Computed values

[r2SCAN+rVV10] RbK₂AgBr₄ (#63): electron mass (along a) = 0.35 m_e, electron mass (along b) = 0.51 m_e, electron mass (along c) = 0.51 m_e
[r2SCAN+U shifted to the HSE06 gap] CsV₃[BP₂O₈(OH)₂]₂·2H₂O (#12): refractive index at 589 nm (nearly perpendicular to the bc plane) = 1.66, refractive index at 589 nm (at 10° from c) = 1.67, refractive index at 589 nm (along b) = 1.70
[r2SCAN meta-GGA] Fe₅Ni₆Rh (#65): calculated band gap = 0.0 eV
[r2SCAN meta-GGA] BaRhAs₂ (#63): mean interband ε2 from 800 to 2500 nm = 24
[r2SCAN+rVV10] La₅S₆ (#12): width of hyperbolic range = 0.00 eV, mean interband ε2 from 800 to 2500 nm = 6.3
[r2SCAN meta-GGA] B2 MnZn (#221): wavelength (dip in reflectance) = 470 nm, reflectance (dip in reflectance) = 31 %
[r2SCAN+rVV10] La₂PTe (#160): resistivity times mean free path along worst axis = 107 ×10⁻¹⁶ Ω m²
[r2SCAN meta-GGA] YPdPt₄Al₂ (#139): mean interband ε2 from 800 to 2500 nm = 25